First-principles data

Task: estimate the MACE-MPA-0 (machine-learned potential) result for CsInSe2 (space group I-4m2).
Answer: formation enthalpy -0.91 eV atom⁻¹

Task: estimate the MACE-MPA-0 (machine-learned potential) result for LaHf2Cd3In6 (space group C2/m).
Answer: formation enthalpy -0.19 eV atom⁻¹

Task: estimate the HSE06 result for Al2 Nb1 O8 Ta1 (space group Immm).
Answer: formation enthalpy -2.92 eV atom⁻¹

Q: What does rev-vdW-DF2 give for lead(IV) sulfide (space group Pbcn) (remark: doubtful: it includes the strain energy of another functional's geometry)?
A: The formation enthalpy is -0.39 eV atom⁻¹.

Task: estimate the PBEsol result for Pt2 Rh1 Sc1 (space group P4/mmm).
Answer: formation enthalpy -0.93 eV atom⁻¹

Q: What does PBEsol give for La2 N1 Sc2 Si2 (space group I4/mmm)?
A: The formation enthalpy is -1.14 eV atom⁻¹.

Q: What does LDA give for TlSnI3 (space group R-3) (remark: doubtful: it includes the strain energy of another functional's geometry)?
A: The formation enthalpy is -0.78 eV atom⁻¹.

Task: estimate the r2SCAN+D3(BJ)-ATM result for Bi2TlO4F (space group C2/m).
Answer: formation enthalpy -1.38 eV atom⁻¹

Task: estimate the r2SCAN result for Ag4 Au1 Pd3 Sc4 (space group Imm2).
Answer: formation enthalpy -0.61 eV atom⁻¹

Q: What does PET-MAD-S 1.6+D3(BJ) (machine-learned potential) give for MgP4 (space group P21/c)?
A: The formation enthalpy is -0.39 eV atom⁻¹.

Q: What does HSE06 give for TiHf3S5Se3 (space group P3m1) (remark: doubtful: it includes the strain energy of another functional's geometry)?
A: The formation enthalpy is -1.58 eV atom⁻¹.

Q: What does HSE06 give for YAuO2 (space group R-3m)?
A: The formation enthalpy is -2.39 eV atom⁻¹.

Task: estimate the PBEsol result for Ag1 Au3 Zr2 (space group P4mm).
Answer: formation enthalpy -0.52 eV atom⁻¹

Q: What does r2SCAN+D3(BJ) give for Al1 In3 Te8 (space group Cm)?
A: The formation enthalpy is -0.28 eV atom⁻¹.

Q: What does r2SCAN+D3(BJ) give for Ga1 In1 S1 Te2 (space group Cm)?
A: The formation enthalpy is -0.48 eV atom⁻¹.

Q: What does rVV10 give for Hf2 Pt1 S2 Se2 Te2 (space group Cm)?
A: The formation enthalpy is -0.89 eV atom⁻¹.

Q: What does PBEsol give for Ba4 Ca1 S5 (space group R-3m)?
A: The formation enthalpy is -2.14 eV atom⁻¹.

Q: What does r2SCAN give for Mo2 Pd3 Pt1 (space group Pmm2)?
A: The formation enthalpy is -0.17 eV atom⁻¹.

Q: What does r2SCAN give for Cr1 Li8 (space group I4/mmm)?
A: The formation enthalpy is 0.10 eV atom⁻¹.

Q: What does LDA give for C1 N1 Ru2 W2 (space group Pm)?
A: The formation enthalpy is -0.08 eV atom⁻¹.

Q: What does r2SCAN give for Hg3 Mg1 S4 (space group P-43m) (remark: doubtful: two programs disagree under PBEsol)?
A: The formation enthalpy is -0.55 eV atom⁻¹.

Q: What does PET-OMat-S+D3(BJ) (machine-learned potential) give for SrCaSeTe (space group R3m)?
A: The formation enthalpy is -1.90 eV atom⁻¹.

Task: estimate the PET-OMat-S (machine-learned potential) result for Cl6 Mn1 Na2 Sn1 (space group R3).
Answer: formation enthalpy -1.52 eV atom⁻¹

Q: What does HSE06 give for As1 Nb2 P2 Ta1 (space group Imm2)?
A: The formation enthalpy is -1.04 eV atom⁻¹.